First-principles data

gamma-indium(II) selenide [No. 160] | PET-OMat-S+D3(BJ) (machine-learned potential) | lowest zone-center optical phonon frequency (negative if imaginary) 39.17 cm-1
Al4Sb3As [R-3m], at 1.5 GPa | r²SCAN | ΔV/V_0 -2.007 %